With r²SCAN, we obtain for tetragonal Pd4Ni2Co10N3 in I4/mmm, tetragonal a bulk modulus B of 212 GPa.

With r²SCAN, we obtain for hexagonal Mn3Nb2Si in P63/mmc, hexagonal a bulk modulus B of 180 GPa.

With r2SCAN+rVV10, we obtain for orthorhombic V2O5 in Pnma, orthorhombic a bulk modulus B of 53 GPa. In the lab, V2O5 (Pmmn) shows a bulk modulus of 50 GPa.

Calculations on tetragonal SnHgAg2Te4 in I-42m, tetragonal with r2SCAN+rVV10 yield a bulk modulus B of 44 GPa.

With r2SCAN+rVV10, we obtain for monoclinic ordered CsCuTe3.5Se0.5 in P21, monoclinic a bulk modulus B of 18 GPa.

With r²SCAN, we obtain for cubic Fe3MnV4 in Im-3m, cubic a bulk modulus B of 113 GPa.

Calculations on hexagonal Ir3NiCo2 in P-62m, hexagonal with r²SCAN yield a bulk modulus B of 288 GPa.

With r²SCAN, we obtain for Ti15FeC15N in R-3m a bulk modulus B of 259 GPa.